| Formula | Symmetry | System | Theory | Remark | Result |
|---|---|---|---|---|---|
| Cl1 F3 K1 Sb1 | #61 | - | r²SCAN | - | static εr 9.1 |
| gold fluoride (AuF) | #11 | free holes | HSE06 with spin–orbit coupling | - | Seebeck coefficient S at T = 300 K and doping concentration 1e+18 cm⁻³ 365 uV/K; Seebeck coefficient S at T = 300 K and doping concentration 1e+19 cm⁻³ 220 uV/K; Seebeck coefficient S at T = 300 K and doping concentration 1e+20 cm⁻³ 74 uV/K |
| Ba1 Cl1 O3 V1 | #62 | - | r²SCAN | without LO-TO splitting | highest-frequency Γ mode without LO–TO splitting 1003 cm^-1 |
| magnesium vanadium oxide (Mg3VO4) | #13 | calculated at 300 K | r2SCAN+U | - | third-order anharmonic force in classically sampled thermal configurations as a percent of the harmonic force 13; percent 4-phonon contribution to τ⁻¹ of heat-carrying phonons 6 |
| Fe1 O1 Se1 | #14 | - | r²SCAN | without LO-TO splitting | highest-frequency Γ mode without LO–TO splitting 398 cm^-1 |
| Ga2 Se2 Te1 | #109 | - | r2SCAN+rVV10 | - | mean vibrational wavenumber of the Ga sublattice 173 cm^-1; mean vibrational wavenumber of the Te sublattice 92 cm^-1; mean vibrational wavenumber of the Se sublattice 157 cm^-1 |
| MoN2 | P63/mmc | at 300 K | r²SCAN | - | phonon frequency at 50% of cumulative κ_lat (grain size 100 nm) 205 cm^-1; phonon frequency at 90% of cumulative κ_lat (grain size 100 nm) 304 cm^-1 |
| NaNiH3 | Pm-3m | - | r²SCAN | - | square root of the per-axis mean-square displacement (MSD) of Na at 298 K 0.096 angstrom; square root of the per-axis mean-square displacement (MSD) of Ni at 298 K 0.068 angstrom; square root of the per-axis mean-square displacement (MSD) of H at 298 K 0.142 angstrom |
| GeI2 | R-3m | - | r2SCAN+rVV10 and r2SCAN | - | position of the strongest infrared absorption band 63 cm^-1; IIR of the strongest band 756 km/mol; total IR intensity 803 km/mol; highest infrared-active longitudinal optical mode frequency 188 cm^-1 |
| Cu2S | P43212 | - | r²SCAN | - | phonon free energy Fph(50 K) 31 meV/atom; phonon free energy Fph(100 K) 26 meV/atom; phonon free energy Fph(200 K) 6 meV/atom; phonon free energy Fph(298 K) -25 meV/atom; phonon free energy Fph(600 K) -163 meV/atom; phonon free energy Fph(1000 K) -405 meV/atom |
| Cd2 O1 S1 | #36 | free holes | r2SCAN with spin–orbit coupling | The undoped crystal's own electrons and holes change the coefficient by 10 μV/K or more up to 10¹⁸ per cm³ at 600 K and up to 10¹⁹ at 900 K, and the second set's often at heavier doping and lower temperature too. Those values, of which some even have their sign reversed, hang on the gap, and on giving electrons and holes the same relaxation time. r2SCAN usually makes a gap too narrow. HSE06 gives these bands a gap of 1.06 eV | Seebeck coefficient S at T = 900 K and doping concentration 1e+18 cm⁻³ -102 uV/K; Seebeck coefficient S at T = 900 K and doping concentration 1e+19 cm⁻³ 289 uV/K; Seebeck coefficient S at T = 900 K and doping concentration 1e+20 cm⁻³ 341 uV/K; Seebeck coefficient S at T = 900 K and doping concentration 1e+21 cm⁻³ 150 uV/K |
| I2 S2 Zr1 | #12 | inner-shell 3d5/2 electrons of Zr atoms | HSE | - | binding energy EB (E_VBM = 0) 178.87 eV |
| lanthanum nickel oxide (La4Ni3O10) | #139 | inner-shell 2p3/2 electrons of Ni atoms | r2SCAN+U | - | binding energy with respect to EF 856.47 eV |
| silver hafnium telluride (Ag4HfTe4) | #121 | CB electrons | HSE06 with spin–orbit coupling | - | Seebeck coefficient S at T = 600 K and doping concentration 1e+18 cm⁻³ -669 uV/K; Seebeck coefficient S at T = 600 K and doping concentration 1e+19 cm⁻³ -471 uV/K; Seebeck coefficient S at T = 600 K and doping concentration 1e+20 cm⁻³ -275 uV/K; Seebeck coefficient S at T = 600 K and doping concentration 1e+21 cm⁻³ -96 uV/K |
| ordered CuGaTe0.5S1.5 | #5 | CB electrons | HSE06 with spin–orbit coupling | - | highest power factor normalised by the relaxation time at 900 K with a Seebeck coefficient of magnitude no less than 100 microvolts per K 8.5 ×10¹⁰ W/(m K² s) |
| ordered GaSb0.5As0.5 | #122 | - | r2SCAN+rVV10 | - | mean vibrational wavenumber of the Ga sublattice 170 cm^-1; mean vibrational wavenumber of the Sb sublattice 135 cm^-1; mean vibrational wavenumber of the As sublattice 182 cm^-1 |